DFT results

Task: estimate the r2SCAN meta-GGA result for SrPd2GeP in I4mm.
Answer: N(E) within ~0.2 eV of EF 0.417 states/eV per atom

Task: estimate the DFT-LDA result for Hg4SSe2Te in Cmmm (on the lattice of Eu4SSe2Te).
Answer: N(E) within ~0.2 eV of EF 0.663 states/eV per atom

Q: What does OFR2 give for PdZr2Sb3 in P-4m2, tetragonal?
A: The N(E) within ~0.2 eV of EF is 0.508 states/eV per atom.

Q: What does OFR2 give for NiRh2W in I4/mmm, tetragonal?
A: The N(E) within ~0.2 eV of EF is 0.921 states/eV per atom and the mean Fermi velocity ⟨vF⟩ is 3.181 10⁵ m/s.

Task: estimate the r2SCAN+rVV10 result for CaCo2SiPb in I4mm.
Answer: N(E) within ~0.2 eV of EF 0.362 states/eV per atom

Q: What does WC give for InPd3Pt4 in I4/mmm, tetragonal?
A: The N(E) within ~0.2 eV of EF is 1.282 states/eV per atom.

Task: estimate the AM05 result for Mo3TaNb4 in P4/mmm, tetragonal.
Answer: N(E) within ~0.2 eV of EF 0.812 states/eV per atom

Q: What does HSE06 hybrid DFT give for 4H-elemental silver in P6_3/mmc, hexagonal (+2% biaxial strain in the (0001) plane, other dimensions held)?
A: The N(E) within ~0.2 eV of EF is 0.247 states/eV per atom, the mean Fermi velocity ⟨vF⟩ is 14.72 10⁵ m/s and the ⟨σ∥⟩ (tension positive) is 3.729 GPa.

Q: What does r2SCAN+SOC give for NaSrBa2 in Cmm2, orthorhombic (on the lattice of Ba2SrCa)?
A: The N(E) within ~0.2 eV of EF is 1.074 states/eV per atom.

Q: What does PBEsol+SOC give for Hf3Mg2 in R-3m?
A: The N(E) within ~0.2 eV of EF is 1.275 states/eV per atom.

Task: estimate the DFT (PBEsol) result for In2B2P3Sb in R3m, rhombohedral.
Answer: N(E) within ~0.2 eV of EF 0.037 states/eV per atom, G_VRH 43.05 GPa, VRH-averaged elastic modulus E 110.1 GPa, second-order elastic constant C11 131.9 GPa, second-order elastic constant C12 50.65 GPa and second-order elastic constant C13 45.50 GPa

Task: estimate the HSE06 hybrid DFT result for RhSrGe3 in I4mm, tetragonal (at 10 GPa).
Answer: N(E) within ~0.2 eV of EF 0.261 states/eV per atom

Q: What does HLE17 give for WTaS2Se2 in P3m1, trigonal (+1% biaxial strain in the (0001) plane)?
A: The N(E) within ~0.2 eV of EF is 0.495 states/eV per atom.

Task: estimate the DFT-LDA result for Ag2PdY3 in P-3m1, trigonal.
Answer: N(E) within ~0.2 eV of EF 0.671 states/eV per atom

Q: What does vdW-DF-cx give for Zn3Sr in R-3m, rhombohedral?
A: The N(E) within ~0.2 eV of EF is 0.489 states/eV per atom and the mean Fermi velocity ⟨vF⟩ is 6.491 10⁵ m/s.

Task: estimate the HISS result for Al3CuRhPt in Pmm2, orthorhombic.
Answer: N(E) within ~0.2 eV of EF 0.317 states/eV per atom

Q: What does DFT (PBEsol) give for MoW2 in P4/mmm, tetragonal?
A: The N(E) within ~0.2 eV of EF is 0.512 states/eV per atom, the free-carrier plasma energy averaged over all directions is 7.735 eV, the intraband plasma frequency ωp (E ∥ ab) is 7.701 eV, the Drude ħω_p (c-axis component) is 7.804 eV, the directionally averaged resistivity–mean free path product is 7.214 10⁻¹⁶ Ω m² and the bulk resistivity × MFP, basal plane is 7.368 10⁻¹⁶ Ω m².

Task: estimate the DFT (PBEsol) result for beta-tungsten (+0.75% biaxial strain in the (001) plane).
Answer: N(E) within ~0.2 eV of EF 0.312 states/eV per atom, strain energy 3.940 meV/atom and ⟨σ∥⟩ (tension positive) 5.203 GPa

Task: estimate the r2SCAN+D3(BJ) result for WSeTe in C2/m, monoclinic (-2% biaxial strain in the (100) plane).
Answer: N(E) within ~0.2 eV of EF 0.245 states/eV per atom, strain energy 12.81 meV/atom and ⟨σ∥⟩ (tension positive) -4.339 GPa

Q: What does r2SCAN meta-GGA give for MnTa2Ti in P4/mmm, tetragonal?
A: The N(E) within ~0.2 eV of EF is 0.908 states/eV per atom and the mean Fermi velocity ⟨vF⟩ is 4.098 10⁵ m/s.

Task: estimate the HSEsol result for Al4Co in I4/m, tetragonal.
Answer: N(E) within ~0.2 eV of EF 0.320 states/eV per atom

Task: estimate the BEEF-vdW result for Al5Ni4Nb in P4/mmm, tetragonal.
Answer: N(E) within ~0.2 eV of EF 0.383 states/eV per atom

Q: What does DFT (PBEsol) give for Sn2GeSi2 in R-3m, rhombohedral?
A: The N(E) within ~0.2 eV of EF is 0.139 states/eV per atom, the G_VRH is 30.24 GPa, the VRH-averaged elastic modulus E is 77.48 GPa, the second-order elastic constant C11 is 98.40 GPa, the second-order elastic constant C12 is 43.00 GPa and the second-order elastic constant C13 is 30.61 GPa.

Q: What does LAK give for In2Ag3La in Cmmm, orthorhombic?
A: The N(E) within ~0.2 eV of EF is 0.395 states/eV per atom.